Simulation summary

the reaction Al(CH3CH(CH2)CH3)3Cl* → Al(CH3CH(CH2)CH3)2Cl* + CH3CH(CH2)CH3* on Al/Co-terminated CoAl(110) by harmonic transition-state theory on optB88-vdW//rev-vdW-DF2 (remark: the same calculation in rev-vdW-DF2 missed its lab check on barriers; an earlier saddle may be higher) => log10 of the forward rate constant in s⁻¹ at 200 °C 6.3, log10 of the forward rate constant in s⁻¹ at 300 °C 7.5, log10 of the forward rate constant in s⁻¹ at 400 °C 8.3, log10 kb (s⁻¹ per site, unit coverages) at 300 °C -0.4
RhCl(CO)* → Rh(CO)* + Cl* on Rh(211) by harmonic transition-state theory on r2SCAN+rVV10//rev-vdW-DF2 (remark: the same calculation in rev-vdW-DF2 missed its lab check on barriers; the slab's lower magnetic state isn't used) => log10 of the forward rate constant in s⁻¹ at 200 °C 10.4, log10 of the forward rate constant in s⁻¹ at 300 °C 10.9, log10 of the forward rate constant in s⁻¹ at 400 °C 11.2, log10 kb (s⁻¹ per site, unit coverages) at 300 °C 9.7
CHCHCCH* → CHCHCC* + H* on Cu(111) by harmonic transition-state theory on optB88-vdW//rev-vdW-DF2 (remark: the same calculation in rev-vdW-DF2 missed its lab check on barriers) => log10 of the forward rate constant in s⁻¹ at 200 °C 0.8, log10 of the forward rate constant in s⁻¹ at 300 °C 3.0, log10 of the forward rate constant in s⁻¹ at 400 °C 4.7, log10 kb (s⁻¹ per site, unit coverages) at 300 °C 5.0
RuO(C₆H₆)* → Ru(C₆H₆)* + O* on Ru(101̄5) by harmonic transition-state theory on rev-vdW-DF2 (remark: this method missed its lab check on barriers; a bond is so stretched that an adsorbate may be little more than its pieces; the barrier may be too low, as DFT didn't follow the whole path) => log10 of the forward rate constant in s⁻¹ at 200 °C 10.0, log10 of the forward rate constant in s⁻¹ at 300 °C 10.6, log10 of the forward rate constant in s⁻¹ at 400 °C 11.0
reaction Ru(dmbd)* → Ru* + dmbd* on Ru/Si-terminated CsCl-type RuSi(110), dmbd: 2,3-dimethylbutadiene by harmonic transition-state theory on rev-vdW-DF2 (remark: this method missed its lab check on barriers; the barrier may be too low, as DFT didn't follow the whole path; DFT didn't follow the whole path; the saddle is mainly another motion than the bond's breaking) => log10 of the forward rate constant in s⁻¹ at 200 °C -7.4, log10 of the forward rate constant in s⁻¹ at 300 °C -3.8, log10 of the forward rate constant in s⁻¹ at 400 °C -1.3, log10 kb (s⁻¹ per site, unit coverages) at 300 °C 7.0
the reaction MoO2Cl2* + Si* → MoO2Cl* + SiCl* on Mo/Si-terminated tetragonal MoSi2(110) by harmonic transition-state theory on optB88-vdW//rev-vdW-DF2 (remark: the same calculation in rev-vdW-DF2 missed its lab check on barriers) => log10 of the forward reaction rate per site in s⁻¹ at unit coverages and 200 °C 3.9, log10 of the forward reaction rate per site in s⁻¹ at unit coverages and 300 °C 5.6, log10 of the forward reaction rate per site in s⁻¹ at unit coverages and 400 °C 6.9, log10 kb (s⁻¹ per site, unit coverages) at 300 °C 8.9
O* + NH₃* → OH* + NH₂* on Al-terminated θ-CuAl₂(001) by harmonic transition-state theory on RPBE//rev-vdW-DF2 => log10 of the forward reaction rate per site in s⁻¹ at unit coverages and 200 °C 2.2, log10 of the forward reaction rate per site in s⁻¹ at unit coverages and 300 °C 4.0, log10 of the forward reaction rate per site in s⁻¹ at unit coverages and 400 °C 5.2, log10 kb (s⁻¹ per site, unit coverages) at 300 °C 7.6
Mo(NH)Br₂(ad) → MoNBr₂(ad) + H(ad) on β-Mo₂N(001) (Mo/N-terminated) by harmonic transition-state theory on optB88-vdW//rev-vdW-DF2 (remark: the same calculation in rev-vdW-DF2 missed its lab check on barriers; a lower path, on which other bonds change too, may exist) => log10 of the forward rate constant in s⁻¹ at 200 °C 2.5, log10 of the forward rate constant in s⁻¹ at 300 °C 4.5, log10 of the forward rate constant in s⁻¹ at 400 °C 5.9, log10 kb (s⁻¹ per site, unit coverages) at 300 °C 1.4
the reaction HCO* → CH* + O* on N/Ti-terminated TiN(100) by harmonic transition-state theory on r2SCAN+rVV10//rev-vdW-DF2 (remark: the same calculation in rev-vdW-DF2 missed its lab check on barriers) => log10 of the forward rate constant in s⁻¹ at 200 °C 5.4, log10 of the forward rate constant in s⁻¹ at 300 °C 6.6, log10 of the forward rate constant in s⁻¹ at 400 °C 7.6, log10 kb (s⁻¹ per site, unit coverages) at 300 °C 3.5
surface reaction CH₂CHO* + O* ⟶ CH₂CO* + OH* on the Ir(111) slab by harmonic transition-state theory on r2SCAN+rVV10//rev-vdW-DF2 (remark: the same calculation in rev-vdW-DF2 missed its lab check on barriers; a lower path, on which other bonds change too, may exist) => log10 of the forward reaction rate per site in s⁻¹ at unit coverages and 200 °C -2.0, log10 of the forward reaction rate per site in s⁻¹ at unit coverages and 300 °C 0.6, log10 of the forward reaction rate per site in s⁻¹ at unit coverages and 400 °C 2.5, log10 kb (s⁻¹ per site, unit coverages) at 300 °C -0.5
reaction cyclo[CH(Si)CHCHCHCH]* → (Cp)* + Si* on Si-terminated PtSi(011) (axes b < a < c) by harmonic transition-state theory on optB88-vdW//rev-vdW-DF2 (remark: the same calculation in rev-vdW-DF2 missed its lab check on barriers) => log10 of the forward rate constant in s⁻¹ at 200 °C 7.1, log10 of the forward rate constant in s⁻¹ at 300 °C 8.3, log10 of the forward rate constant in s⁻¹ at 400 °C 9.2, log10 kb (s⁻¹ per site, unit coverages) at 300 °C 10.4
dissociation of adsorbed SiH₂CH₃ into adsorbed CH₃ and SiH₂ on the Si-terminated NiSi₂(111) surface by harmonic transition-state theory on RPBE//rev-vdW-DF2 => log10 of the forward rate constant in s⁻¹ at 200 °C -3.6, log10 of the forward rate constant in s⁻¹ at 300 °C -0.9, log10 of the forward rate constant in s⁻¹ at 400 °C 1.0, log10 kb (s⁻¹ per site, unit coverages) at 300 °C 0.0
surface reaction CH₃C(C)O_ads → CH₃CO_ads + C_ads over Ni(111) by harmonic transition-state theory on r2SCAN+rVV10//rev-vdW-DF2 (remark: the same calculation in rev-vdW-DF2 missed its lab check on barriers) => log10 of the forward rate constant in s⁻¹ at 200 °C 0.6, log10 of the forward rate constant in s⁻¹ at 300 °C 2.7, log10 of the forward rate constant in s⁻¹ at 400 °C 4.1, log10 kb (s⁻¹ per site, unit coverages) at 300 °C 7.8
dissociation of adsorbed RuH₂(PF₃)₄ into adsorbed RuH₂(PF₃)₃ and PF₃ on the Al-terminated RuAl(100) surface by harmonic transition-state theory on optB88-vdW//rev-vdW-DF2 (remark: the same calculation in rev-vdW-DF2 missed its lab check on barriers; only an estimate, as no saddle converged) => log10 of the forward rate constant in s⁻¹ at 200 °C 13.0, log10 of the forward rate constant in s⁻¹ at 300 °C 13.1, log10 of the forward rate constant in s⁻¹ at 400 °C 13.1, log10 of the reaction probability per gas-surface collision at 300 °C 0.0
the reaction CH2C* → CH2* + C* on Sc/Si-terminated ScSi(010) (axes c < a < b) by harmonic transition-state theory on RPBE//rev-vdW-DF2 (remark: the program warned about an electronic state) => log10 of the forward rate constant in s⁻¹ at 200 °C -5.1, log10 of the forward rate constant in s⁻¹ at 300 °C -1.9, log10 of the forward rate constant in s⁻¹ at 400 °C 0.4, log10 kb (s⁻¹ per site, unit coverages) at 300 °C 7.5
SiBr* dissociation to Br* + Si* over Si-terminated NbSi₂(101̄2) by harmonic transition-state theory on optB88-vdW//rev-vdW-DF2 (remark: the same calculation in rev-vdW-DF2 missed its lab check on barriers; no saddle, as the path falls straight to the products) => log10 of the forward rate constant in s⁻¹ at 200 °C 6.8, log10 of the forward rate constant in s⁻¹ at 300 °C 7.8, log10 of the forward rate constant in s⁻¹ at 400 °C 8.5, log10 kb (s⁻¹ per site, unit coverages) at 300 °C 6.1
elementary step CCCC* → 2C2* on the Mo(321) surface by harmonic transition-state theory on optB88-vdW//rev-vdW-DF2 (remark: the same calculation in rev-vdW-DF2 missed its lab check on barriers) => log10 of the forward rate constant in s⁻¹ at 200 °C 10.9, log10 of the forward rate constant in s⁻¹ at 300 °C 11.3, log10 of the forward rate constant in s⁻¹ at 400 °C 11.5, log10 kb (s⁻¹ per site, unit coverages) at 300 °C 1.2
surface decomposition of CH₃CHCHC* to CH₂CHCHC* + H* on the Al termination of Al₃Ti(110) by harmonic transition-state theory on optB88-vdW//rev-vdW-DF2 (remark: the same calculation in rev-vdW-DF2 missed its lab check on barriers) => log10 of the forward rate constant in s⁻¹ at 200 °C 1.1, log10 of the forward rate constant in s⁻¹ at 300 °C 3.1, log10 of the forward rate constant in s⁻¹ at 400 °C 4.5, log10 kb (s⁻¹ per site, unit coverages) at 300 °C 5.5
Ta(CH₃O)₃(NH)_ads → Ta(CH₃OH)(CH₃O)₂N_ads on TaN(101̄1) (ε phase, N surface termination) by harmonic transition-state theory on rev-vdW-DF2 (remark: this method missed its lab check on barriers) => log10 of the forward rate constant in s⁻¹ at 200 °C 1.7, log10 of the forward rate constant in s⁻¹ at 300 °C 3.8, log10 of the forward rate constant in s⁻¹ at 400 °C 5.3, decadic logarithm of the backward rate coefficient in s⁻¹ at 300 °C 10.0
cyclo[CH(SiI₂)CHCHCHCH]* → Cp(ads) + SiI₂* on the Si-terminated (111) surface of CoSi₂ by harmonic transition-state theory on r2SCAN+rVV10//rev-vdW-DF2 (remark: the same calculation in rev-vdW-DF2 missed its lab check on barriers) => log10 of the forward rate constant in s⁻¹ at 200 °C 9.5, log10 of the forward rate constant in s⁻¹ at 300 °C 10.3, log10 of the forward rate constant in s⁻¹ at 400 °C 10.8, log10 kb (s⁻¹ per site, unit coverages) at 300 °C 8.2
the reaction SiH3Cl* → SiH2Cl* + H* on Si-terminated MnP-type RhSi(011) (axes b < a < c) by harmonic transition-state theory on optB88-vdW//rev-vdW-DF2 (remark: the same calculation in rev-vdW-DF2 missed its lab check on barriers) => log10 of the forward rate constant in s⁻¹ at 200 °C 11.2, log10 of the forward rate constant in s⁻¹ at 300 °C 11.5, log10 of the forward rate constant in s⁻¹ at 400 °C 11.6, log10 kb (s⁻¹ per site, unit coverages) at 300 °C 3.0, log10 of the reaction probability per gas-surface collision at 300 °C -0.2
surface reaction AlHCl_ads → AlCl_ads + H_ads on Al₃Sc(111), Al/Sc termination by harmonic transition-state theory on optB88-vdW//rev-vdW-DF2 (remark: the same calculation in rev-vdW-DF2 missed its lab check on barriers) => log10 of the forward rate constant in s⁻¹ at 200 °C 8.7, log10 of the forward rate constant in s⁻¹ at 300 °C 9.5, log10 of the forward rate constant in s⁻¹ at 400 °C 10.1, log10 kb (s⁻¹ per site, unit coverages) at 300 °C 8.6
surface reaction RhCl(PF₃)₂(ads) + AlI₃(ads) → Rh(PF₃)₂(ads) + AlClI₃(ads) on Al/Rh-terminated RhAl(110) by harmonic transition-state theory on RPBE//rev-vdW-DF2 (remark: only an estimate, as no saddle converged; further bonds break past the saddle) => log10 of the forward reaction rate per site in s⁻¹ at unit coverages and 200 °C 6.4, log10 of the forward reaction rate per site in s⁻¹ at unit coverages and 300 °C 7.4, log10 of the forward reaction rate per site in s⁻¹ at unit coverages and 400 °C 8.2, log10 kb (s⁻¹ per site, unit coverages) at 300 °C 2.1
CH₂C_ads → CHC_ads + H_ads on silicon-terminated TiSi₂(111) with the C54 structure by harmonic transition-state theory on rev-vdW-DF2 (remark: this method missed its lab check on barriers) => log10 of the forward rate constant in s⁻¹ at 200 °C 3.2, log10 of the forward rate constant in s⁻¹ at 300 °C 4.9, log10 of the forward rate constant in s⁻¹ at 400 °C 6.1, log10 kb (s⁻¹ per site, unit coverages) at 300 °C 6.4